Simulation summary

formula  space group  method  result
ordered Mg0.5Zn0.5Te0.5Se0.5  R3m  r2SCAN+rVV10  Se 4p PDOS per atom integrated over occupied states 5.4; VBM-referenced center of mass of the occupied Se 4p partial DOS -2.61 eV
MnSc2SnO6  R3  r2SCAN+U  nearest-neighbour Sn–O distance 2.04 Å; nearest-neighbour Sc–O distance 2.05 Å; nearest-neighbour Mn–O distance 2.11 Å
TaPd4Cu3  I4/mmm  r2SCAN  shear modulus G 66.1 GPa; elastic modulus 177 GPa; Poisson's ratio ν 0.34; ρ_calc 11.8 g/cm^3; hydrostatic bulk modulus 184 GPa; universal anisotropy index A^U 0.89
YZn  Cmcm  r2SCAN  net magnetization 0.091 T; electron spin polarisation at εF 30 %